DFT results

Formula, System, Method, Remark, Result
free-standing (010) slab of polar orthorhombic (Pca21) ZrO2 with 6 cation layers, "polarization axis c, 2×1 in-plane supercell, no surface passivation, 2 Zr replaced by La plus 1 O vacancy per 54 Å², substitution one cation layer below the outermost", one-shot HSE06 on r²SCAN+rVV10 orbitals and geometries, not checked against measurements, solution energy (taking up hexagonal La2O3 and giving off monoclinic ZrO2) -0.131 eV per La
free-standing (010) slab of polar orthorhombic (Pca21) HfO2 with 6 cation layers, "polar axis c, bare 2×1 supercell (53 Å²), 2 La_Hf and 1 V_O in the middle layers", PBEsol on r²SCAN+rVV10 geometries, not checked against measurements; includes the doped film's leaving its phase, solution energy (taking up hexagonal La2O3 and giving off monoclinic HfO2) -0.429 eV per La